{"formula": "InLiGeS4", "sg": "Pc", "xc": "r2SCAN+rVV10", "net moment [μB/atom]": 0.00}
{"formula": "Ag2ZnGeS4", "sg": "I-42m", "xc": "r²SCAN", "net moment [μB/atom]": 0.00}
{"formula": "Hg2SrLi", "sg": "Fm-3m", "xc": "r²SCAN", "net moment [μB/atom]": 0.00}
{"formula": "BiAlCl6", "sg": "R-3", "xc": "r2SCAN+rVV10", "net moment [μB/atom]": 0.00}